Simulation summary

With DFT (LDA), we obtain for PdCu<sub>6</sub> (R-3m, No. 166) an average DOS within approximately ±0.4 eV of the Fermi level of 0.302 states/eV per atom.

Calculations on the (100) surface of Ba₄AsBr₅ (Immm, orthorhombic) (4.9 Å thick) with DFT-HSE06 yield an ionization potential (IP) of 4.1 eV.

With HLE17, we obtain for Sn<sub>5</sub>BiSe<sub>6</sub>(010) (C2/m, No. 12) (18.6 Å thick layer) a computed band gap of 0.0 eV.

With DFT-PBEsol, we obtain for Pb substituting for Sn (site 1 of 3) in Zn3Al2Sn3N8 (Pm) (1 in 6) an average DOS within approximately ±0.4 eV of the Fermi level of 0.150 states/eV per atom.

With DFT-r2SCAN, we obtain for an Au<sub>Cu</sub> center (site 4 of 4) in Cu<sub>11</sub>Al (P-62m, No. 189) (1-in-33 replacement) (remark: doubtful) an average DOS within approximately ±0.4 eV of the Fermi level of 0.264 states/eV per atom.

Calculations on a v<sub>Ta</sub> (q = 0) center (site 1 of 3) in Ta<sub>4</sub>Nb<sub>3</sub>VC<sub>8</sub> (P2/m, No. 10) (32-atom supercell) with DFT-HSE06 yield an average DOS within approximately ±0.4 eV of the Fermi level of 0.298 states/eV per atom.

Calculations on Ta3NiS6 (P6322) with PBEsol+DMFT yield a largest local d moment surviving at long times in the paramagnet of 0.502 μB and a maximum instantaneous local moment of a d shell of 1.093 μB.

With DFT-r2SCAN, we obtain for Co<sub>2</sub>Pt (I4<sub>1</sub>/amd, No. 141) an average DOS within approximately ±0.4 eV of the Fermi level of 0.877 states/eV per atom, a spin polarization ratio near the Fermi energy of -75.07 % and a largest on-site spin moment of 2.066 μB.

Calculations on TiPtCo2 (P21/m) with BLYP yield an average DOS within approximately ±0.4 eV of the Fermi level of 1.038 states/eV per atom, a spin polarization ratio near the Fermi energy of -41.47 % and a largest on-site spin moment of 1.200 μB.

With MS-PBEl, we obtain for the (110) surface of La2InGa (P4/mmm) (10.7 Å film) (remark: doubtful: it includes the strain energy of another functional's geometry) a surface energy σ of 0.8 J/m2.

With DFT-PBEsol, we obtain for Sn<sub>3</sub>Ge<sub>2</sub>Si (I-4m2, No. 119) a lowest zone-centre optic mode frequency (negative when imaginary) of 49.85 cm-1.

With vdW-DF-cx, we obtain for a Li<sub>Zn</sub> center in ZnMn<sub>3</sub>O<sub>7</sub> (R-3, No. 148) (1-in-4 replacement) (remark: not the ground state) a M<sub>tot</sub> per cell of 35 μB and a largest on-site spin moment of 2.678 μB.